First-principles data

| Compound | Space group | System | Method | Density of states within about 0.4 eV of the Fermi level [states/eV per atom] |
|---|---|---|---|---|
| ScZrRh2 | P4/mmm, #123 | niobium-for-scandium substitution (NbSc), substitution level 1/8 | HSE06 hybrid DFT | 0.425 |
| Hf3ZnGa3 | C2/m, #12 | - | HSE06 hybrid DFT | 0.366 |